DFT results

Crystal, Symmetry, Case, Functional, Remark, Result
Cs2Ag4CdFe6F26, "Cm, #8", -, DFT (r2SCAN), -, cell volume per atom 15.3 Å3/atom
LiZrON, Pmmn, -, hybrid DFT (HSE06), -, computed band gap Eg 2.87 eV
RbK3Si4, "P-43n, #218", (211) surface, DFT (r2SCAN), may be polar, specific surface energy 0.34 J/m^2
PtAlCrSe4, "P-3m1, #164", -, r2SCAN+rVV10, -, E_f -0.72 eV atom⁻¹